First-principles data

At the r²SCAN level, N_O defect near the interface between amorphous HfO<sub>2</sub> and the amorphous In<sub>3</sub>GaZn<sub>2</sub>O<sub>8</sub> beneath it (at a depth of 6.4 Å in amorphous In<sub>3</sub>GaZn<sub>2</sub>O<sub>8</sub> from interface 1, with 1 Ga, 2 In and 1 Zn nearest neighbors) (remark: one site in one model; the glass itself may hold the carrier; includes a wider rearrangement of the stack; not converged with the cell's size; its depth differs with its charge; the same calculation in HSE06 missed its lab check) shows a thermodynamic transition level ε(+5/+4) relative to the valence band maximum of amorphous In<sub>3</sub>GaZn<sub>2</sub>O<sub>8</sub> of 0.27 eV and a thermodynamic transition level ε(+4/+2) relative to the valence band maximum of amorphous In<sub>3</sub>GaZn<sub>2</sub>O<sub>8</sub> of 0.41 eV.

According to B2GP-PLYP-D3(BJ)//ωB97X-D3(BJ), the gas-phase dissociative electron attachment e⁻ + Te(NHMe)(NEtMe) → Te(NHMe) + NEtMe⁻ (remark: not checked against measurements) has a 0 K thermochemical threshold energy of 1.22 eV.